Calculated properties

Calculations on a self-supporting film (orientation (0001), thickness 1.01 nm) of hexagonal TaN (tantalum mononitride) (P-6m2) (7 atomic planes, top and bottom surfaces terminated by tantalum) with RPBE on rescaled r2SCAN geometries (remark: functionals differ widely on its moments) yield a DOS at EF of 0.477 states/(eV atom).

With LDA on PBEsol geometries, we obtain for randomly distributed substitutional Pt on Si sites in orthorhombic PtSi (platinum monosilicide) (Pnma) (6% of Si sites, equivalent to 3.0 per 100 total lattice sites) (remark: the perfect host distorts too) a DOS at EF of 0.25 states/(eV atom).

With PBEsol on rescaled r2SCAN geometries, we obtain for a self-supporting film (orientation (110), thickness 0.75 nm) of cubic CoSi2 (cobalt disilicide) (Fm-3m) (4-atomic-layer slab, ordered N adsorption on the top side at a coverage of 5 × 10¹⁴ atoms/cm²) a DOS(EF) normalised by the number of atoms in the conductor of 0.563 states/(eV atom).

Calculations on a free-standing 0.49 nm thick (110) film of ZrN (Fm-3m) (3 atomic layers) with PBEsol on rescaled r2SCAN geometries yield a DOS at EF of 0.470 states/(eV atom).